First-principles data

* PtS<sub>2</sub>/PbI<sub>2</sub> vdW heterojunction: HSE06 with a spin-orbit shift theoretical E<sub>g</sub>(PbI<sub>2</sub>) 2.450 eV, theoretical E<sub>g</sub>(PtS<sub>2</sub>) 2.621 eV
* Ba4Pt2Zn3 (C2/m): r²SCAN formation enthalpy -0.50 eV per atom